When the Si-terminated TiSi(210) slab with Ti(C6H6)2 adsorbed (bulk axes b < c < a) is calculated with rev-vdW-DF2, the change in zero-point energy upon adsorption is 0.02 eV, the Bader net charge Q_ads is 0.05 e, the change in work function due to adsorption of one adsorbate per 1.95 nm² is -0.94 eV and the harmonic ν_max of the adsorbate is 3128 1/cm.
When N on O's site in amorphous In-Ga-Zn oxide (In:Ga:Zn = 2:1:2) (at an O site originally bonded to Ga at 1.78 Å, Ga at 1.91 Å, In at 2.15 Å, Fermi level at the conduction band minimum, against ½N2 and ½O2) is calculated with HSE06 (relaxed in HSE06) (remark: a learned potential made the glass; not checked against measurements, and a related check on crystals missed; one site in one model; the glass itself moved as HSE06 relaxed it), the formation energy of the defect in the +1 charge state is 5.37 eV.
We ran DFT-HSE06 on the hydrogen–hydrogen complex (H_i–H_i) in ordered Hf0.5Zr0.5O2 [Pc, No. 7] (ordered alloy, lowest-energy configuration for each charge state) (remark: not checked against measurements) and found that its formation energy change ΔE_form at the VBM for defect charge -2 and a -1.5% hydrostatic change in cell volume is 116 meV, its formation energy change ΔE_form at the VBM for defect charge -2 and a +1.5% hydrostatic change in cell volume is -108 meV, its formation enthalpy change of the defect in charge state -2 with -2% equibiaxial strain in the (001) plane, Fermi energy at the valence-band edge is -21 meV, its formation enthalpy change of the defect in charge state -2 with +2% equibiaxial strain in the (001) plane, Fermi energy at the valence-band edge is -60 meV, its strain-induced shift in formation energy for charge state q = -2 with EF at the valence band maximum, uniaxial stress along [100], ε = -1% is -88 meV and its strain-induced shift in formation energy for charge state q = -2 with EF at the valence band maximum, uniaxial stress along [100], ε = +1% is 76 meV.
We ran r2SCAN+rVV10 on the reaction Be (adatom) + Ga (top layer) → Be (top layer) + Ga (adatom) (an adatom's exchange into the top layer) on clean GaN(10-10) (1.32 nm² cell) and found that its zero-point energy correction to the activation energy is -0.03 eV and its difference in zero-point energy between products and reactants (products minus reactants) is 0.01 eV.